crystal, symmetry, case, functional, remark, result
Mo4Rh8Co3Ni, No. 8, -, HSE, -, density of states within about 0.4 eV of the Fermi energy 0.422 states/eV per atom; spin polarisation in the vicinity of the Fermi level 18.14 %; largest local magnetic moment (spin contribution) 2.239 μ_B
KNaLiAg3P2, R3m, -, GGA-PBEsol, without LO-TO splitting, highest phonon wavenumber at q = 0 (without LO–TO splitting) 344 cm-1
HfZrMo4O16, No. 12, "uniaxial [100] strain of +3%, laterally clamped", GGA-PBEsol, -, mean nearest-neighbour distance 1.788 Å; distance from zirconium to the closest atom in its first coordination shell 2.071 Å; longest Zr–X distance (X = first-shell neighbor) 2.085 Å
NiCuAl2, Cmme, -, PET-OMat-S (machine-learned potential), -, lowest q = 0 optical phonon frequency ν_opt (minus sign if imaginary) 99.35 cm-1
BaSeP2O8, No. 12, -, MS0, doubtful, effective mass of electrons 1.01 m0
VSb3S8, No. 166, -, rev-vdW-DF2, -, net magnetic moment μ 0.05 μB per atom
BeGa2Te4, No. 82, (001)-plane biaxial strain: +2%, HSE, doubtful, effective mass of electrons 0.46 m0
C5H5Br2N, No. 29, -, evGW0@r2SCAN, -, calculated lowest direct bandgap 5.580 eV